Simulation summary

Crystal, Symmetry, Case, Theory, Computed minimum direct energy gap [eV]
hexagonal NNaSn(11-20) surface, P63mc, 6.6 Å thick layer, HSE06@PBE, 1.375
rhombohedral PbSeSnTe(11-20) surface, R3m, 4.4 Å thick layer, HSE06@PBE, 1.759